First-principles data

Within r2SCAN meta-GGA, Mg3Si(BO3)2(CO3)2 [R-3] is found to have an energy of formation of -2.49 eV per atom.